With HSE, we obtain for Mg on Ga's site next to Zn on Ga's site in wurtzite GaN (P63mc) (charge -1, spin 1/2, about C1 symmetry, nucleus: Ga with 4 N at 1.92 to 1.96 Å, 3.64 Å from the atom with the most spin) a ⁶⁹Ga nuclear quadrupole coupling eQV_zz/h of -7.79 MHz, a η of 0.19, an atomic spin population (Voronoi partitioning) of -0.003 electrons, a site-projected net spin of s character (PAW sphere) of -0.001 electrons, a Np↑ − Np↓ in the atom's PAW sphere of -0.002 electrons and a d-orbital spin population in the atom's PAW sphere of 0.001 electrons. Calculations on Ca on Ga's site next to a vacancy of O in beta-Ga2O3 (C2/m) (charge +2, spin 1/2, on the Ga site with 4 O at a mean 1.84 Å and the O site with 3 Ga at a mean 1.91 Å, about C1 symmetry, nucleus: Ga with 4 O at 1.83 to 1.86 Å, 3.36 Å from the atom with the most spin) with PBEsol on HSE06 geometries yield a ⁶⁹Ga nuclear quadrupole coupling eQV_zz/h of 15.9 MHz and an atomic spin population (Voronoi partitioning) of -0.001 electrons.